{"compound": "the reaction AlH3(N(CH3)3)(g) + 1/2 [RhCl3]2(g) → Rh(s) + AlCl3(g) + N(CH3)3(g) + 3/2 H2(g)", "method": "r2SCAN+rVV10//rev-vdW-DF2", "remark": "this method missed its lab check, putting depositions too far uphill", "ΔE_el for the reaction [eV]": -4.72, "Gibbs free energy of reaction at 200 °C and 1 bar partial pressure of each gas [eV]": -5.91, "Gibbs free energy of reaction at 300 °C and 1 bar partial pressure of each gas [eV]": -6.14, "Gibbs free energy of reaction at 400 °C and 1 bar partial pressure of each gas [eV]": -6.37}
{"compound": "IrF₆(g) + 3 HCOOH(g) → Ir(s) + 3 CO₂(g) + 6 HF(g)", "method": "optB88-vdW//rev-vdW-DF2", "remark": "this method missed its lab check, putting depositions too far uphill", "ΔE_el for the reaction [eV]": -5.69, "Gibbs free energy of reaction at 200 °C and 1 bar partial pressure of each gas [eV]": -9.04, "Gibbs free energy of reaction at 300 °C and 1 bar partial pressure of each gas [eV]": -9.69, "Gibbs free energy of reaction at 400 °C and 1 bar partial pressure of each gas [eV]": -10.35}
{"compound": "reaction RuOF4(g) + 3 CO(g) → Ru(s) + 2 CF2O(g) + CO2(g)", "method": "r2SCAN+rVV10//rev-vdW-DF2", "remark": "this method missed its lab check, putting depositions too far uphill", "ΔE_el for the reaction [eV]": -5.76, "Gibbs free energy of reaction at 200 °C and 1 bar partial pressure of each gas [eV]": -4.68, "Gibbs free energy of reaction at 300 °C and 1 bar partial pressure of each gas [eV]": -4.49, "Gibbs free energy of reaction at 400 °C and 1 bar partial pressure of each gas [eV]": -4.30}
{"compound": "reaction TiCpCl3(g) + 2 SiH3CH3(g) → TiSi2(s) + 7/5 CpH(g) + 14/5 H2(g) + 3 HCl(g)", "method": "optB88-vdW//rev-vdW-DF2", "remark": "this method missed its lab check, putting depositions too far uphill", "ΔE_el for the reaction [eV]": 5.29, "Gibbs free energy of reaction at 200 °C and 1 bar partial pressure of each gas [eV]": 2.64, "Gibbs free energy of reaction at 300 °C and 1 bar partial pressure of each gas [eV]": 2.17, "Gibbs free energy of reaction at 400 °C and 1 bar partial pressure of each gas [eV]": 1.70}
{"compound": "reaction MoF₅(g) + 5/2 CH₃CH(CH₃)OH(g) → Mo(s) + 5/2 CH₃C(CH₃)O(g) + 5 HF(g), per Mo atom deposited", "method": "optB88-vdW//rev-vdW-DF2", "remark": "this method missed its lab check, putting depositions too far uphill", "ΔE_el for the reaction [eV]": 2.76, "Gibbs free energy of reaction at 200 °C and 1 bar partial pressure of each gas [eV]": -0.23, "Gibbs free energy of reaction at 300 °C and 1 bar partial pressure of each gas [eV]": -0.79, "Gibbs free energy of reaction at 400 °C and 1 bar partial pressure of each gas [eV]": -1.36}
{"compound": "reaction 5 Al(CH3CH(CH2)CH3)3(g) + TaF5(g) → Ta(s) + 5 Al(CH3CH(CH2)CH3)2F(g) + 5/2 CH3CH(CH3)CH3(g) + 5/2 CH3C(CH2)CH3(g)", "method": "optB88-vdW//rev-vdW-DF2", "remark": "this method missed its lab check, putting depositions too far uphill", "ΔE_el for the reaction [eV]": -1.55, "Gibbs free energy of reaction at 200 °C and 1 bar partial pressure of each gas [eV]": -4.93, "Gibbs free energy of reaction at 300 °C and 1 bar partial pressure of each gas [eV]": -5.61, "Gibbs free energy of reaction at 400 °C and 1 bar partial pressure of each gas [eV]": -6.28}
{"compound": "reaction Ta((CH3)3CN)(N(CH3)2)3(g) + 4 SiH3Cl(g) → TaSi2(s) + CH3C(CH2)CH3(g) + 2 CH3NCH2(g) + 2 SiCl2(g) + 2 HCN(g) + 19/2 H2(g)", "method": "optB88-vdW//rev-vdW-DF2", "remark": "this method missed its lab check, putting depositions too far uphill", "ΔE_el for the reaction [eV]": 9.45, "Gibbs free energy of reaction at 200 °C and 1 bar partial pressure of each gas [eV]": 0.75, "Gibbs free energy of reaction at 300 °C and 1 bar partial pressure of each gas [eV]": -0.78, "Gibbs free energy of reaction at 400 °C and 1 bar partial pressure of each gas [eV]": -2.32}
{"compound": "the reaction Co(iPr-dad)2(g) + Si2H6(g) → CoSi2(s) + 8/3 CH3CCH(g) + 2 CH3CN(g) + C2H4(g) + 2 HCN(g) + 23/3 H2(g)", "system": "iPr-dad: 1,4-diisopropyl-1,4-diazabutadiene", "method": "rev-vdW-DF2", "remark": "this method missed its lab check, putting depositions too far uphill", "ΔE_el for the reaction [eV]": 10.55, "Gibbs free energy of reaction at 200 °C and 1 bar partial pressure of each gas [eV]": -0.52, "Gibbs free energy of reaction at 300 °C and 1 bar partial pressure of each gas [eV]": -2.45, "Gibbs free energy of reaction at 400 °C and 1 bar partial pressure of each gas [eV]": -4.40}
{"compound": "reaction Rh(CH2CHCH2)3(g) + AlI3(g) + 3/2 H2(g) → RhAl(s) + 3 CH3CHCH2(g) + 3/2 I2(g)", "method": "r2SCAN+rVV10//rev-vdW-DF2", "remark": "this method missed its lab check, putting depositions too far uphill", "ΔE_el for the reaction [eV]": -1.31, "Gibbs free energy of reaction at 200 °C and 1 bar partial pressure of each gas [eV]": -2.14, "Gibbs free energy of reaction at 300 °C and 1 bar partial pressure of each gas [eV]": -2.36, "Gibbs free energy of reaction at 400 °C and 1 bar partial pressure of each gas [eV]": -2.56}
{"compound": "reaction NiCp2(g) + 3 SiH2I2(g) → NiSi2(s) + 2 CpH(g) + SiI2(g) + 4 HI(g)", "method": "optB88-vdW//rev-vdW-DF2", "remark": "this method missed its lab check, putting depositions too far uphill", "ΔE_el for the reaction [eV]": 1.94, "Gibbs free energy of reaction at 200 °C and 1 bar partial pressure of each gas [eV]": 0.00, "Gibbs free energy of reaction at 300 °C and 1 bar partial pressure of each gas [eV]": -0.38, "Gibbs free energy of reaction at 400 °C and 1 bar partial pressure of each gas [eV]": -0.75}
{"compound": "reaction 2 Ta(CH3O)5(g) + 11 [Al(CH3)2Cl]2(g) → Ta2Al(s) + 10 Al(CH3O)(CH3)2(g) + 11 Al(CH3)Cl2(g) + 13 CH3(g)", "method": "RPBE//rev-vdW-DF2", "remark": "this method missed its lab check, putting depositions too far uphill", "ΔE_el for the reaction [eV]": 32.43, "Gibbs free energy of reaction at 200 °C and 1 bar partial pressure of each gas [eV]": 13.87, "Gibbs free energy of reaction at 300 °C and 1 bar partial pressure of each gas [eV]": 10.43, "Gibbs free energy of reaction at 400 °C and 1 bar partial pressure of each gas [eV]": 7.02}